Computed values

gas-phase reaction SiCl2I2 → SiCl2 + I2; PBE0-D3(BJ) (remark: not checked against measurements); molar reaction enthalpy at 298 K 291.8 kJ/mol; entropy of reaction at 298 K and 1 bar 157 J/(mol K)
the gas-phase reaction Rh(MeCp)(C2H4)2 + NH3 → Rh(NH2)(C2H4)2 + MeCpH; ωB97M-V//PBE0-D3(BJ) (remark: not checked against measurements); enthalpy change of the reaction at 298 K 210.6 kJ/mol; ΔG (298 K, 1 bar) 198 kJ/mol; ΔG (500 K, 1 bar) 187 kJ/mol; ΔG (700 K, 1 bar) 177 kJ/mol
gas-phase reaction NHCHCHNH → NHCHCNH + H; optB88-vdW//PBE0-D3(BJ) (remark: not checked against measurements); molar reaction enthalpy at 298 K 371.0 kJ/mol
the gas-phase reaction N(CH3)3 → N(CH3)2 + CH3; RPBE//PBE0-D3(BJ); molar reaction enthalpy at 298 K 278.9 kJ/mol
gas-phase reaction SiI3N(CH3)2 → SiI3NCH3 + CH3; ωB97M-V//PBE0-D3(BJ) (remark: not checked against measurements; a structure keeps a stray imaginary mode); molar reaction enthalpy at 298 K 359.8 kJ/mol
gas-phase reaction PH2(SiMe3) → PH + SiHMe3; ωB97M(2)//PBE0-D3(BJ) (remark: not checked against measurements); enthalpy change of the reaction at 298 K 243.0 kJ/mol
gas-phase reaction CH3CHNC(CH3)NC(CH2)CH3 → CH3CHNCNC(CH2)CH3 + CH3; ωB97M-V//PBE0-D3(BJ) (remark: not checked against measurements); molar reaction enthalpy at 298 K 343.6 kJ/mol
gas-phase reaction Pb(OEt)4 → Pb(OH)(OEt)3 + C2H4; CCSD(T)//PBE0-D3(BJ) (remark: not checked against measurements); enthalpy change of the reaction at 298 K 56.4 kJ/mol
gas-phase reaction HfCp2Cl2 + HF → HfCpFCl2 + CpH; r²SCAN-D4//PBE0-D3(BJ) (remark: not checked against measurements); enthalpy change of the reaction at 298 K -47.2 kJ/mol
exchange reaction Si(OCH₃)₄(g) + Si₂H₆(g) → SiH(OCH₃)₃(g) + CH₃OSiH₂SiH₃(g); r²SCAN-D4//ωB97X-D3(BJ) (remark: not checked against measurements); ΔH of reaction at 298 K 44.5 kJ/mol
gas-phase reaction TiEt4 + H2S → TiEt3(SH) + C2H6; ωB97M-V//PBE0-D3(BJ) (remark: not checked against measurements); enthalpy change of the reaction at 298 K -138.8 kJ/mol; ΔG (298 K, 1 bar) -137 kJ/mol; ΔG (500 K, 1 bar) -136 kJ/mol; ΔG (700 K, 1 bar) -134 kJ/mol
the gas-phase reaction MoOF4 + Si(NH2)4 → MoO(NHSi(NH2)3)F3 + HF, second reactant: a molecular model of an amino group; surface modeled: silicon nitride; ωB97M-V//ωB97X-D3(BJ) (ωB97X-V for some structures) (remark: not checked against measurements; the new group bends back onto the metal, which a surface may not allow); ΔH of reaction at 298 K -17.3 kJ/mol; ΔrG(100 °C, 1 bar) -8.8 kJ/mol; ΔrG(200 °C, 1 bar) -6.2 kJ/mol; ΔrG(300 °C, 1 bar) -3.6 kJ/mol; ΔrG(400 °C, 1 bar) -1.1 kJ/mol
gas-phase reaction MoF5 + SiH4 → MoHF4 + SiH3F; CCSD(T)//PBE0-D3(BJ) (remark: not checked against measurements); enthalpy change of the reaction at 298 K -42.3 kJ/mol
gas-phase reaction CoI2 → CoI + I; CCSD(T)//PBE0-D3(BJ) (remark: not checked against measurements; spin-orbit coupling is treated only roughly; a large T1 diagnostic); molar reaction enthalpy at 298 K 298.7 kJ/mol
gas-phase reaction MoI4 + H2 → MoHI3 + HI; CCSD(T)//PBE0-D3(BJ) (remark: not checked against measurements); enthalpy change of the reaction at 298 K 119.8 kJ/mol
gas-phase reaction Ta(CH3)3Cl2 → Ta(CH3)2Cl2 + CH3; ωB97M-V//PBE0-D3(BJ) (remark: not checked against measurements); molar reaction enthalpy at 298 K 244.5 kJ/mol
gas-phase reaction Al(CH3CH(CH2)CH3)Br2 → AlHBr2 + CH3C(CH2)CH3; ωB97M(2)//PBE0-D3(BJ) (remark: the same calculation in ωB97M-V missed its lab check); molar reaction enthalpy at 298 K 115.1 kJ/mol
the gas-phase reaction Si(NEtMe)(OMe)3 → SiH(OMe)3 + MeN=CHMe; r²SCAN-D4//PBE0-D3(BJ) (remark: not checked against measurements); enthalpy change of the reaction at 298 K 146.9 kJ/mol
gas-phase reaction AlFI2 → AlFI + I; optB88-vdW//PBE0-D3(BJ) (remark: not checked against measurements); molar reaction enthalpy at 298 K 304.7 kJ/mol
gas-phase reaction SiH3Me → SiHMe + H2; ωB97M(2)//PBE0-D3(BJ); enthalpy change of the reaction at 298 K 238.6 kJ/mol
gas-phase abstraction from NbBr₅ by SiCl₃ to form NbBr₄ and SiBrCl₃; PW6B95-D3(BJ)//ωB97X-D3(BJ) (remark: the same calculation in ωB97M-V missed its lab check on transition metals' reaction enthalpies); ΔH of reaction at 298 K -166.1 kJ/mol
gas-phase reaction Mo(NMe2)4 + SiH4 → MoH(NMe2)3 + SiH3(NMe2); CCSD(T)//PBE0-D3(BJ) (remark: not checked against measurements; a ground state's spin is unsure); enthalpy change of the reaction at 298 K 50.1 kJ/mol
gas-phase ligand-exchange reaction TiBr₄ + SiH₃N(CH₃)₂ → Ti(N(CH₃)₂)Br₃ + SiH₃Br; r²SCAN-D4//ωB97X-D3(BJ) (remark: not checked against measurements); ΔH of reaction at 298 K -7.4 kJ/mol
gas-phase reaction Co(acac)(C2H4)2 + H2 → CoH(C2H4)2 + Hacac, acac: acetylacetonato; ωB97M-V//PBE0-D3(BJ) (remark: not checked against measurements; a ground state's spin is unsure); enthalpy change of the reaction at 298 K 142.1 kJ/mol; ΔG (298 K, 1 bar) 121 kJ/mol; ΔG (500 K, 1 bar) 104 kJ/mol; ΔG (700 K, 1 bar) 89 kJ/mol
gas-phase proton-transfer reaction In(CH₃)₃ + HI → In(CH₃)₂I + CH₄; CCSD(T)//ωB97X-D3(BJ); ΔH of reaction at 298 K -184.8 kJ/mol
gas-phase reaction Ir(C5Me5)(C2H4)2 + NH3 → Ir(NH2)(C2H4)2 + C5Me5H; ωB97M-V//PBE0-D3(BJ) (remark: not checked against measurements); enthalpy change of the reaction at 298 K 246.8 kJ/mol; ΔG (298 K, 1 bar) 233 kJ/mol; ΔG (500 K, 1 bar) 223 kJ/mol; ΔG (700 K, 1 bar) 214 kJ/mol
gas-phase reaction between AlH(CH₃)₂ and SiF₂ yielding the insertion product AlH(SiF₂CH₃)(CH₃); ωB97M-V//ωB97X-D3(BJ); ΔH of reaction at 298 K -113.8 kJ/mol; ΔrG(100 °C, 1 bar) -57.7 kJ/mol; ΔrG(200 °C, 1 bar) -42.4 kJ/mol; ΔrG(300 °C, 1 bar) -27.2 kJ/mol; ΔrG(400 °C, 1 bar) -12.1 kJ/mol
gas-phase reaction MoOCl4 + Si(OH)(OSiH3)3 → MoO(OSi(OSiH3)3)Cl3 + HCl, second reactant: a molecular model of a lone silanol; surface modeled: silica; PW6B95-D3(BJ)//ωB97X-D3(BJ) (remark: not checked against measurements; the new group bends back onto the metal, which a surface may not allow); ΔH of reaction at 298 K -43.5 kJ/mol
gas-phase reaction SiH₃N(CH₃)₂ + Al(C₂H₅)₃ → SiH₂(CH₂CH₃)(N(CH₃)₂) + AlH(C₂H₅)₂; ωB97M-V//ωB97X-D3(BJ) (remark: not checked against measurements); ΔH of reaction at 298 K -11.6 kJ/mol; ΔrG(100 °C, 1 bar) -13.0 kJ/mol; ΔrG(200 °C, 1 bar) -13.6 kJ/mol; ΔrG(300 °C, 1 bar) -14.3 kJ/mol; ΔrG(400 °C, 1 bar) -15.0 kJ/mol
gas-phase silylation Ru(CH3)Cp(CO)2 + Si2H6 → Ru(SiH3)Cp(CO)2 + SiH3CH3; ωB97M-V//ωB97X-D3(BJ) (remark: not checked against measurements); ΔH of reaction at 298 K -130.9 kJ/mol; ΔrG(100 °C, 1 bar) -129.3 kJ/mol; ΔrG(200 °C, 1 bar) -128.5 kJ/mol; ΔrG(300 °C, 1 bar) -127.7 kJ/mol; ΔrG(400 °C, 1 bar) -126.8 kJ/mol
gas-phase reaction Ru(EtCp)(dmpd) + Si(OH)(NH2)3 → Ru(OSi(NH2)3)(dmpd) + EtCpH, second reactant: a molecular model of a silanol on nitride; surface modeled: silicon nitride; EtCpH: 1-ethylcyclopentadiene, dmpd: 2,4-dimethylpentadienyl; PBE0-D3(BJ)//ωB97X-D3(BJ) (remark: not checked against measurements; the new group bends back onto the metal, which a surface may not allow); ΔH of reaction at 298 K 159.1 kJ/mol
gas-phase reaction Al(OtBu)3 + H2O → Al(OH)(OtBu)2 + tBuOH; PBE0-D3(BJ) (remark: not checked against measurements); enthalpy change of the reaction at 298 K 4.2 kJ/mol; entropy of reaction at 298 K and 1 bar 43 J/(mol K)